amorphous indium gallium oxide with an atomic In:Ga ratio of 1:5, Ga atom (with a share of the trapped electrons; neighbours O at 1.96, 1.97, 2.00 and 2.05 Å; nearest metal Ga at 2.50 Å; 1.79 Å from the defect) at an O vacancy (charge 0; the missing O was bonded to 3 Ga; nearest metals Ga at 1.4 Å, Ga at 1.8 Å, Ga at 2.2 Å, Ga at 3.4 Å and Ga at 3.4 Å)
functional: r²SCAN ΔSCF
remark: not checked against measurements; a learned potential made the glass
ΔBE(Ga 2p) relative to the Ga mean in the defect-free film: -0.39 eV

amorphous gallium zinc oxide with an atomic Ga:Zn ratio of 1:2, Ga atom (with a share of the trapped electrons; neighbours O at 1.83, 1.90 and 1.91 Å; nearest metal Ga at 2.48 Å; 1.43 Å from the defect) at an O vacancy (charge 0; the missing O was bonded to 3 Ga; nearest metals Ga at 1.4 Å, Ga at 1.7 Å, Ga at 2.4 Å, Zn at 3.4 Å and Zn at 3.7 Å)
functional: LAK ΔSCF on r²SCAN geometries
remark: not checked against measurements; a learned potential made the glass; includes a lasting rearrangement of the glass
ΔBE(Ga 2p) relative to the Ga mean in the defect-free film: -0.22 eV